Computed values

La2CoIrO6 (lanthanum cobalt iridium oxide) (P21/c, No. 14) by r²SCAN+U -> mean Bader basin volume (La) 17.4 Å³, mean Bader basin volume (Co) 8.6 Å³, mean Bader basin volume (Ir) 12.0 Å³, mean Bader basin volume (O) 11.7 Å³
potassium chromite (P63/mmc, No. 194) by r²SCAN+U -> bulk over shear modulus 1.63, longitudinal sound speed 7.39 km/s, transverse sound speed 4.29 km/s, mean sound speed 4.76 km/s, Debye temperature 620 K, minimum lattice thermal conductivity 1.7 W/(m K)